Simulation summary

Formula & Space group & Case & Method & Remark & Result \\
\hline
SiO2 & P6222 & -1% biaxial strain in the (0001) plane & GGA-PBEsol & - & lattice strain Δd/d$_0$ of the (0001) planes 1.188 % \\
Sn4Pb9Si3 & P3m1 & - & PET-MAD-S 1.6 (machine-learned potential) & without LO-TO splitting & maximum zone-center phonon frequency (no LO-TO splitting) 407 cm-1 \\